When CaGeP2 [I-42d, No. 122] is calculated with HSE06, the theoretical lowest direct bandgap is 2.33 eV, the mass density is 3.14 g/cm3 and the E_compound − E_competing phases is 85 meV per atom.

When GeH3Cl [Cmc21, No. 36] is calculated with HSE06, the theoretical lowest direct bandgap is 6.04 eV.